Calculated properties

AMSET without the carriers' screening of phonons (r2SCAN's bands fitted to HSE06's, with spin-orbit coupling) predicts that zinc telluride has an n-type electrical conductivity from AMSET at a carrier density of 10¹⁹ cm⁻³ and T = 600 K of 266 S/cm and a μ_e (n = 10¹⁹ cm⁻³, 600 K, AMSET) of 166 cm² V⁻¹ s⁻¹.